Simulation summary

Within HSE06 on r2SCAN geometries, a Ga atom (bonded to 4 O; 2.60 Å from the defect) at an O vacancy (charge +2; the missing O was bonded to 2 In and 1 Ga; nearest metals In at 2.5 Å, In at 2.6 Å, Ga at 2.6 Å, Ga at 3.2 Å and Zn at 3.2 Å) in a-InGaZnO₄ obtained at a quenching rate of 3 K ps⁻¹ (remark: such values missed their lab check; a learned potential made the glass) is found to have a ⁷¹Ga NMR quadrupolar coupling parameter C_Q of -30.1 MHz.
A Ga atom (bonded to 5 O at 1.89 to 1.99 Å) in a-Ga₂O₃ (defect-free, quenched sample 2) was studied in r2SCAN with semicore states (remark: such values missed their lab check; a learned potential made the glass), where its ⁷¹Ga NMR quadrupolar coupling parameter C_Q equals 15.4 MHz.